Calculated properties

| Compound | Space group | System | Method | Remark | Al 2p binding energy shift with respect to the pristine bulk [eV] |
|---|---|---|---|---|---|
| alpha-Al2O3 | R-3c | interstitial Co, charge +3, atom: Al with 6 O at 1.81 to 1.97 Å and 1 Co at 2.26 Å, 2.3 Å from the defect | PBEsol ΔSCF on r2SCAN geometries | such values missed their lab check, which had only other elements | 1.26 |